BN (F-43m), vacancy of N, charge -1, atom: B with 3 N at 1.54 to 1.80 Å and 1 B at 2.01 Å, 1.5 Å from the defect | PBEsol ΔSCF on r²SCAN geometries (remark: such values missed their lab check, which had only other elements) | binding-energy shift of the B 1s photoemission peak from its position in the defect-free material -1.81 eV
silanol-terminated SiO2 (α-cristobalite, (101) face) with 4.9 single ≡Si–OH sites per nm², B atom (in BCl2; bonded to 2 Cl, and to O of the surface) of the adsorbed product of the step O-H* + BCl3 → O-BCl2* + HCl, adsorbed at an areal density of 0.61/nm² | HSE06 ΔSCF on r²SCAN+rVV10 geometries (remark: not checked against measurements; the product may have lower forms) | XPS chemical shift of B 1s vs. B bonded to 3 Cl in BCl3(g) -0.74 eV
diamond cubic Si (Fd-3m), B on Si's site next to Sb on Si's site, charge 0, atom: B with 3 Si at 2.07 to 2.08 Å and 1 Sb at 2.31 Å, part of the defect | HSE06 ΔSCF on r²SCAN geometries (remark: such values missed their lab check, which had only other elements; one k-point can split like atoms by about 0.3 eV) | B 1s BE shift referenced to the boron-on-silicon defect with charge -1 0.73 eV
Si2N2O (Cmc21), B on Si's site next to P on Si's site, charge 0, atom: B with 3 N at 1.48 to 1.49 Å, part of the defect | r²SCAN ΔSCF (remark: such values missed their lab check, which had only other elements) | B 1s BE shift referenced to the boron-on-silicon defect with charge -1 0.30 eV | B 1s initial-state CLS vs. B_Si (q = -1) 0.45 eV | final-state contribution to the B 1s core-level shift relative to B on the Si site in charge state -1 -0.15 eV
amorphous HfO2 with a surface OH density of 6.7 nm⁻², B atom (bonded to 3 Cl, and to O of the surface) of intact adsorbed BCl3, adsorbed at an areal density of 0.84/nm² | PBEsol ΔSCF on r²SCAN+rVV10 geometries (remark: not checked against measurements; one small patch, and a learned potential made the glass; a bond of the surface opens) | XPS chemical shift of B 1s vs. B bonded to 3 Cl in BCl3(g) -2.59 eV
w-aluminum nitride, complex of substitutional B on the Al site and substitutional O on the N site, charge -1, atom: B with 3 N at 1.66 to 1.69 Å and 2 Al at 2.19 to 2.20 Å, part of the defect | HSE06 ΔSCF on r²SCAN geometries (remark: such values missed their lab check, which had only other elements) | B 1s BE shift referenced to the boron-on-aluminum defect with charge 0 -3.20 eV
Ru(0001) (clean surface), B atom (in B2H5; bonded to 3 H and B, and to 2 Ru of the surface) of reacted B2H6 (split into B2H5 (on Ru) and H (on Ru)), adsorbed at an areal density of 0.99/nm² | r²SCAN ΔSCF on r²SCAN+rVV10 geometries (remark: not checked against measurements; other products may be lower) | B 1s core-level shift (CLS) referenced to B with 4 H and one B as neighbors in the free B2H6 molecule, with the surface's pre-adsorption work function added -2.81 eV | initial-state component of the B 1s binding-energy shift with respect to B bonded to 4 H and another B in the free B2H6 molecule (vacuum-referenced by adding the adsorbate-free surface's work function) 0.90 eV | final-state term of the B 1s CLS (ref. B bound to 4 H and B in B2H6 gas, adsorbate-free surface WF added) -3.71 eV
4H-silicon carbide (P63mc), complex of substitutional B on the Si site and an O interstitial defect, 4H polytype, charge -1, on the Si site with 4 C at 1.89 to 1.90 Å, atom: B with 1 O at 1.43 Å and 3 C at 1.73 to 1.75 Å, part of the defect | HSE06 ΔSCF on r²SCAN geometries (remark: such values missed their lab check, which had only other elements) | B 1s BE shift referenced to the boron-on-silicon defect with charge -1 0.23 eV